DFT results

Task: estimate the GGA-PBEsol result for BeCu2SnSe3S in P1, #1.
Answer: volume per atom 20.3 Å³/atom

Q: What does optB88-vdW give for ZrV4Hf in F-43m?
A: The volume per atom is 16.2 Å³/atom.

Q: What does PBEsol+D3(BJ) give for SbNS2F6 in C2/m, #12?
A: The volume per atom is 15.4 Å³/atom.

Q: What does HSE12s give for CsVTe2 in C2/c, #15?
A: The volume per atom is 44.0 Å³/atom.

Task: estimate the WC result for Ba2PdH4 in I4/mmm, #139.
Answer: volume per atom 17.0 Å³/atom

Task: estimate the GGA-PBEsol result for CaCuSi3 in I4mm, #107.
Answer: volume per atom 16.6 Å³/atom

Q: What does SevenNet-l3i5 (machine-learned potential) give for InGaSb2 in R3m, #160?
A: The volume per atom is 33.4 Å³/atom.

Q: What does PET-OMAD-S (machine-learned potential) give for In4GaAs4Sb in I-4m2?
A: The volume per atom is 28.3 Å³/atom.

Task: estimate the HSE result for Fe3Al2Sn in P-3m1, #164.
Answer: volume per atom 14.5 Å³/atom

Task: estimate the r2SCAN+rVV10 result for CaNiC2 in Amm2, #38.
Answer: volume per atom 12.3 Å³/atom

Q: What does rev-vdW-DF2 give for SrZrF6 in P312?
A: The volume per atom is 18.7 Å³/atom.

Q: What does PET-OMat-S (machine-learned potential) give for Sr2ScAg3 in P4/mmm, #123?
A: The volume per atom is 26.7 Å³/atom.